{"compound": "YMnNi", "space_group": "Imma", "method": "r²SCAN", "volume increase of the magnetic state relative to the nonmagnetic state [%]": 11.38, "ΣM [%]": 6.80}
{"compound": "tetragonal CaZrCoSi", "space_group": "No. 129", "method": "r²SCAN", "volume increase of the magnetic state relative to the nonmagnetic state [%]": 2.71, "ΣM [%]": 1.09}